Calculated properties

Calculations on Zr₂In₂CN₃ (P4/mmm, No. 123) with PET-OMat-S (machine-learned potential) (remark: doubtful: the cell and its end members may not have kept one structure) yield a ΔE_mix vs. Pm-3m In₄CN₃ and Pm-3m Zr₄CN₃ of 82.31 meV/atom.